First-principles data

trigonal In2Sc3YN6 (P-3m1), neutral antisite Sc on the In sublattice, 36-atom cell, μi = μi(pure element)
functional: DFT-r2SCAN
formation enthalpy: -4.4 eV